- SrBiO3 [P21/c], interstitial H: the study of a defect (r²SCAN, against HSE06's band edges) E_form (mid-gap Fermi level, growth conditions favoring the defect) 0.83 eV
- Cd1 P1 Sb1 Sn1 [Cc], silver at the cadmium position: the study of a defect (r²SCAN+rVV10, against HSE06's band edges) E_form (mid-gap Fermi level, growth conditions favoring the defect) 0.67 eV
- Bi2 Ge2 O7 [I-42d], calcium at the bismuth position: the study of a defect (r²SCAN, against HSE06's band edges, with one trapped carrier's self-interaction removed) E_form (mid-gap Fermi level, growth conditions favoring the defect) -0.47 eV
- In1 Na1 Se2 [R-3m], arsenic at the selenium position: the study of a defect (r²SCAN+rVV10, against HSE06's band edges, with one trapped carrier's self-interaction removed) E_form (mid-gap Fermi level, growth conditions favoring the defect) 1.17 eV
- Al1 C1 N1 Si1 [P3m1], beryllium at the aluminum position: the study of a defect (r²SCAN+rVV10, against HSE06's band edges) E_form (mid-gap Fermi level, growth conditions favoring the defect) 0.06 eV
- Ge2 Pb3 Se6 [R-3c], hydrogen interstitial defect: the study of a defect (r²SCAN, against HSE06's band edges) E_form (mid-gap Fermi level, growth conditions favoring the defect) 0.91 eV
- O2 S1 Se1 Zr2 [P4mm], hydrogen interstitial defect: the study of a defect (r²SCAN+rVV10, against HSE06's band edges) E_form (mid-gap Fermi level, growth conditions favoring the defect) 2.01 eV
- Bi2GeTeO8 [C2], interstitial Cl: the study of a defect (r²SCAN, against HSE06's band edges) E_form (mid-gap Fermi level, growth conditions favoring the defect) 3.12 eV, formation energy of interstitial Cl at mid-gap, referenced to elemental Cl 1.92 eV
- β-lithium orthotantalate, hydrogen interstitial defect: the study of a defect (r²SCAN, against HSE06's band edges) E_form (mid-gap Fermi level, growth conditions favoring the defect) 1.00 eV
- AlTiPN4 [R3], Fe on Al's site: the study of a defect (r²SCAN, against HSE06's band edges) E_form (mid-gap Fermi level, growth conditions favoring the defect) 2.72 eV
- magnesium cyanamide (MgCN2) [R-3m], boron at the carbon position: the study of a defect (r²SCAN+rVV10, against HSE06's band edges, with one trapped carrier's self-interaction removed) E_form (mid-gap Fermi level, growth conditions favoring the defect) 0.82 eV
- Na6SrBr8 [Fm-3m], Rb on Sr's site: the study of a defect (r²SCAN+rVV10, against HSE06's band edges, with one trapped carrier's self-interaction removed) E_form (mid-gap Fermi level, growth conditions favoring the defect) 1.11 eV
- As3 Cs1 In2 Zn1 [P42/mmc], hydrogen interstitial defect: the study of a defect (r²SCAN+rVV10, against HSE06's band edges) E_form (mid-gap Fermi level, growth conditions favoring the defect) 1.41 eV
- Al5 As3 S3 [Pmc21], germanium at the arsenic position: the study of a defect (r²SCAN+rVV10, against HSE06's band edges, with one trapped carrier's self-interaction removed) E_form (mid-gap Fermi level, growth conditions favoring the defect) 0.77 eV
- zinc-blende aluminum arsenide [F-43m], germanium at the arsenic position: the study of a defect (r²SCAN+rVV10, against HSE06's band edges, with one trapped carrier's self-interaction removed) E_form (mid-gap Fermi level, growth conditions favoring the defect) 0.64 eV
- Ag1 Nd1 O6 Ti2 [Pmc21], aluminum at the titanium position: the study of a defect (r²SCAN, against HSE06's band edges) E_form (mid-gap Fermi level, growth conditions favoring the defect) 0.06 eV
- ScTaSi2O8 [I-4m2], interstitial H: the study of a defect (r²SCAN, against HSE06's band edges, with one trapped carrier's self-interaction removed) E_form (mid-gap Fermi level, growth conditions favoring the defect) 0.75 eV
- Ag1 K1 O6 V2 [C2/c], nitrogen at the oxygen position: the study of a defect (r²SCAN, against HSE06's band edges) E_form (mid-gap Fermi level, growth conditions favoring the defect) 4.33 eV
- Li1 O4 Pt1 Rh1 [Imma], nitrogen at the oxygen position: the study of a defect (r²SCAN, against HSE06's band edges) E_form (mid-gap Fermi level, growth conditions favoring the defect) 2.70 eV
- Al2 Ga1 N5 Si1 Zn1 [P21], hafnium at the gallium position: the study of a defect (r²SCAN, against HSE06's band edges, with one trapped carrier's self-interaction removed) E_form (mid-gap Fermi level, growth conditions favoring the defect) 0.67 eV
- Be3 Cd4 S8 Zn1 [P-4], sodium at the cadmium position: the study of a defect (r²SCAN+rVV10, against HSE06's band edges, with one trapped carrier's self-interaction removed) E_form (mid-gap Fermi level, growth conditions favoring the defect) 0.21 eV
- S4 Sn1 Sr3 [I-43m], phosphorus at the sulfur position: the study of a defect (r²SCAN, against HSE06's band edges, with one trapped carrier's self-interaction removed) E_form (mid-gap Fermi level, growth conditions favoring the defect) 0.57 eV
- Mg31Zn8RuO40 [Cmmm], interstitial H: the study of a defect (r²SCAN, against HSE06's band edges) E_form (mid-gap Fermi level, growth conditions favoring the defect) 3.17 eV
- Al3 B1 Be1 Mg1 O8 [Pmn21], sodium interstitial defect: the study of a defect (r²SCAN, against HSE06's band edges) E_form (mid-gap Fermi level, growth conditions favoring the defect) 2.86 eV, formation energy of interstitial Na at mid-gap, referenced to elemental Na 1.90 eV